{"formula": "indium phosphide (InP)", "case": "[110]–[001] shear strain: +3.6%", "xc": "GFN1-xTB (tight binding)", "ΔE vs. the undeformed cell [meV atom⁻¹]": 3.605, "τ [GPa]": 1.210}
{"formula": "zirconium sulfide (ZrS3)", "sg": "P21/m, #11", "case": "(001) plane strained biaxially by -3.6%, remaining dimensions unchanged", "xc": "GFN1-xTB (tight binding)", "remark": "doubtful: it relaxed to a cell whose proportions differ from the given one's by over 8%", "ΔE vs. the undeformed cell [meV atom⁻¹]": 25.62, "average in-plane stress (tensile positive) [GPa]": -6.675}
{"formula": "zinc lead phosphide (ZnPbP2)", "sg": "I-42d, #122", "case": "(001) plane strained biaxially by +3%, remaining dimensions unchanged", "xc": "PBEsol", "ΔE vs. the undeformed cell [meV atom⁻¹]": 17.51, "average in-plane stress (tensile positive) [GPa]": 3.725}
{"formula": "intermetallic ScRhAu2", "sg": "P4/mmm, #123", "case": "-3% [110] uniaxial strain", "xc": "AM05", "remark": "doubtful", "ΔE vs. the undeformed cell [meV atom⁻¹]": 9.348}